Computed values

* KZnBi (P63/mmc): r2SCAN+rVV10 interband ε2 (3 eV) 18, interband ε2 (5 eV) 3.9
* triclinic CrBi₁₄O₂₄ (No. 1): r2SCAN meta-GGA mean Bader charge (Bi) 1.92 e, mean Bader charge (Cr) 2.15 e, mean Bader charge (O) -1.21 e